Computed values

1. Cu [Fm-3m], substitutional Ta-Cl pair (both on Cu sites), supercell, N_sites = 108: r²SCAN Ta–Cl distance in the lowest-energy configuration found 4.96 angstrom
2. amorphous InGaZnO_x (In/Ga/Zn molar ratio 3/1/2), In atom (bonded to 6 O; 2.92 Å from the defect) at interstitial H (charge +1; as a hydroxyl; nearest metals Zn at 2.5 Å, Ga at 2.5 Å, In at 2.6 Å, In at 2.8 Å and In at 2.9 Å): r²SCAN (remark: such values missed their lab check, which had only other elements; a learned potential made the glass; the sign means little, as η is near 1) ¹¹⁵In C_Q 157 MHz, asymmetry parameter η of the electric field gradient tensor 0.90
3. indium zinc oxide (amorphous, 1 In per 1 Zn), O vacancy (charge +1; the missing O was bonded to 2 In and 1 Zn; nearest metals In at 2.0 Å, Zn at 2.1 Å, In at 2.3 Å, In at 3.1 Å and Zn at 3.8 Å): r²SCAN (remark: not checked against measurements; a learned potential made the glass; it may ionize in a larger cell; this form is never the stable one in HSE06) standard deviation of the complete electron paramagnetic resonance line shape from hyperfine coupling to indium, gallium and hydrogen nuclei 507.2 mT, root-mean-square width of the entire electron spin resonance spectrum arising from indium, gallium and hydrogen hyperfine interactions (neglecting the nucleus that broadens it most) 15.9 mT, effective fraction of the ~160-atom cell over which the spin is delocalised (participation ratio) 0.039
4. cluster of 3 Co atoms on Al(111), most stable flat-lying geometry: r2SCAN+rVV10 min. d(Co–Co), intracluster 2.31 angstrom, d_min(Al_surf) 2.36 angstrom, μ_spin(cluster), Hirshfeld 4.8 μ_B, E_adh, frozen free-cluster reference (positive = bound) 6.86 eV
5. NiSi [Pnma], Ag migration by the interstitial mechanism, axes b < a < c: optB86b-vdW on r2SCAN geometries (remark: not checked against measurements) diffusion barrier along [010] 2.18 eV, Em in the (100) plane 2.34 eV, activation energy for migration in three dimensions 2.51 eV, dissolution energy of Ag at the rate-limiting saddle point (reference: bulk silver) 4.81 eV
6. gas-phase reaction Cu(dmap)2 → Cu(dmap) + dmap, dmap: 1-dimethylamino-2-propoxide: r2SCAN-D4//PBE0-D3(BJ) (remark: not checked against measurements) reaction enthalpy ΔrH at T = 298 K 362.9 kJ mol⁻¹
7. amorphous SiO2 with one OH group to six Si (modelled as Si36O75H6), reaction Si-OH + H2 → Si-H + H2O of one molecule with one Si-OH bond, at one 1.62 Å bond picked for a low transition state, with the attacked Si bonded to 4 O, and the leaving O to 1 H and 1 Si at an angle of 114° to the bond: r2SCAN+rVV10 (remark: the glass is a bond-switching model) ZPVE contribution to the reactant-complex energy (w.r.t. the infinitely separated molecule and glass) 0.05 eV, zero-point contribution to the reaction energy (referenced to the isolated molecule and the empty glass, by-product in the gas phase) 0.15 eV
8. GaN [P6_3mc], (0001) I3 (T2) stacking fault: LDA on r2SCAN geometries (remark: not checked against measurements) planar fault energy 37.5 mJ/m²
9. amorphous InGaZnO4 (cooled at 270 K/ps), Ga atom (bonded to 5 O; to 4 O without the defect; 3.33 Å from the defect) at an O vacancy (charge +2; the missing O was bonded to 1 Ga and 2 Zn; nearest metals Zn at 2.2 Å, Zn at 2.4 Å, Ga at 2.5 Å, Ga at 2.7 Å and Ga at 2.7 Å): HSE06 on r2SCAN geometries (remark: such values missed their lab check; a learned potential made the glass; includes a lasting rearrangement of the glass) C_Q (e²qQ/h) of ⁷¹Ga 28.7 MHz
10. the gas-phase dissociative ionization e⁻ + MoHF3 → MoF3⁺ + H + 2 e⁻: PBE0-D3(BJ)//ωB97X-D3(BJ) (remark: not checked against measurements) 0 K thermochemical threshold energy 11.89 eV
11. the gas-phase dissociation MoCl(CO)5⁺ → MoCl(CO)4 + CO⁺: ωB97M-V//ωB97X-D3(BJ) (remark: not checked against measurements; far from the other functionals) 0 K dissociation energy 7.61 eV
12. the reaction CH3CH(CH2)CH3* → CH3C(CH2)CH3* + H* on Al/Sc-terminated Al3Sc(111): rev-vdW-DF2 TS C···H distance (bond cleavage) 1.53 angstrom, ν_imag of the transition state (magnitude, slab frozen) 776 cm⁻¹, net atomic Bader charges summed over the adsorbate in the transition state -0.70 e, ZPE(TS) − ZPE(reactant state) -0.16 eV
13. beta-Si3N4 [P63/m], O on N's site next to a vacancy of N, charge +1, spin 1/2, on the N site with 3 Si at a mean 1.73 Å and the N site with 3 Si at a mean 1.74 Å, about Cs symmetry, nucleus: N with 3 Si at 1.71 to 1.75 Å, 3.6 Å from the atom with the most spin, mean of 2 alike: r2SCAN on HSE06 geometries (remark: this charge is never the stable one) ¹⁴N nuclear quadrupole coupling constant -2.24 MHz, net spin within the atom's Voronoi cell 0.021 electrons
14. the gas-phase reaction Al(MeCp)(CH3)2 → Al(MeCp)(CH3) + CH3: a collision-limit estimate on ωB97M(2)//PBE0-D3(BJ) with Lindemann falloff (remark: not checked against measurements) common logarithm of an upper bound to k in s⁻¹ at 300 °C, N2 bath gas at 100 Pa -11.2
15. W on Hf's site in amorphous Hf41Si11N48, mean over sites: RPBE on r2SCAN geometries (remark: not checked against measurements; a learned potential made the glass; the electronic state varies in some hops; sites were chosen for an easy hop of the host's atom) energy barrier for hopping into an adjacent Hf vacancy 1.53 eV, vacancy-hop activation energy relative to Hf self-diffusion (migration barrier difference minus binding energy) 0.16 eV
16. vacuum-separated HfO2 (010) slab containing 6 cation layers and constructed from the monoclinic structure (space group P21/c), after adsorption of 2 H2O per 26 Å² on each of the two surfaces: PBEsol on r2SCAN+rVV10 geometries (remark: not checked against measurements) energy above the monoclinic bulk (space group P21/c), with H2O referenced to the free molecule at 0 K -69.1 meV per cation
17. the reaction Al(N(CH3)2)3* + TaCl5* → Al(N(CH3)2)3Cl* + TaCl4* on Al-terminated Al3Ta(110): harmonic transition-state theory on r2SCAN+rVV10//rev-vdW-DF2 (remark: the same calculation in rev-vdW-DF2 missed its lab check on barriers; the program warned about an electronic state) log10 of the backward rate constant in site⁻¹ s⁻¹ at 300 °C and unit coverages -2.3
18. gas-phase reaction W(OEt)6 → WH(OEt)5 + MeCHO: ωB97M-V//PBE0-D3(BJ) (remark: not checked against measurements) reaction enthalpy ΔHr at T = 298 K 157.4 kJ mol⁻¹, ΔG (298 K, 1 bar) 102 kJ mol⁻¹, ΔG (500 K, 1 bar) 62 kJ mol⁻¹, ΔG (700 K, 1 bar) 24 kJ mol⁻¹
19. trifluoroacetylacetone (enol) adsorbed on α-cristobalite SiO2(101) with 4.9 single silanols per nm², molecular adsorption, coverage 0.61 nm⁻²: HSE06-D3//r2SCAN+rVV10 (remark: the same calculation in r2SCAN+rVV10 missed its lab check) adsorption energy, defined as E(adsorbate/surface) − E(surface) − E(free adsorbate) -0.90 eV
20. one Ti atom filling a single Si vacancy 3.0 Å beneath the Co/Si-terminated (100) facet of CoSi: r2SCAN+rVV10 on rescaled rev-vdW-DF2 geometries (remark: the same calculation in rev-vdW-DF2 missed its lab check on pure metals; the slab may have a lower magnetic state; the clean slab may be magnetic) Ti_Si defect formation energy with chemical potentials from solid Ti and solid Si 0.22 eV
21. (0001)-oriented LaF3 surface, ligand transfer F* + Si(CH3)4 → CH3* + SiF(CH3)3, which hands CH3 to a top La atom (originally bonded to 9 F), cell area 1.33 nm²: transition-state theory on r2SCAN+rVV10 (remark: this method missed its lab check on barriers) log10 of the reaction rate per free site (s⁻¹) from the gas at 1 Torr and 150 °C -18.9, log10 of the reaction rate per free site (s⁻¹) from the gas at 1 Torr and 250 °C -15.1, log10 of the reaction rate per free site (s⁻¹) from the gas at 1 Torr and 350 °C -12.5, log10 of the unimolecular rate constant in s⁻¹ at 150 °C, adsorbed state to transition state -12.9, log10 of the unimolecular rate constant in s⁻¹ at 250 °C, adsorbed state to transition state -8.2, log10 of the unimolecular rate constant in s⁻¹ at 350 °C, adsorbed state to transition state -4.9
22. Al:HfO2, monoclinic P21/c, with Al on 6.25% of cation sites, compensating V_O on 1.56% and uncompensated V_O on 1.56% of O sites, cell and ions relaxed to zero stress, single Hf30Al2O62 SQS cell: GGA-PBEsol (remark: not checked against measurements) pseudocubic short-axis length 5.091 angstrom, intermediate pseudo-cubic cell parameter 5.134 angstrom, longest pseudocubic lattice constant 5.265 angstrom
23. zinc blende SiGe, B_{Ge}-H_{i} pair, an ordered alloy, charge -1, spin 1/2, about C3v symmetry, nucleus: Si with 1 B at 2.05 Å and 3 Ge at 2.40 to 2.44 Å, 4.05 Å from the atom with the most spin, mean of 3 alike: PBEsol on HSE06 geometries (remark: this charge is never the stable one; probably depends on the cell's size; the isotropic part lacks core polarization) isotropic HFCC of ²⁹Si 3.93 MHz, A_dip(²⁹Si) (A∥ = A_iso + 2A_dip) -0.42 MHz
24. Au [Fm-3m], free-standing 1.31 nm diameter [111] nanowire, 55 atoms per repeat, 300 K, current along the wire: RPBE on rescaled r2SCAN geometries (remark: not checked against measurements) ballistic conductance G with a rigid -0.2 eV shift of the Fermi level 6.68 G₀, ballistic conductance G with a rigid -0.1 eV shift of the Fermi level 7.38 G₀, ballistic conductance G with a rigid +0.1 eV shift of the Fermi level 12.4 G₀, ballistic conductance G with a rigid +0.2 eV shift of the Fermi level 10.8 G₀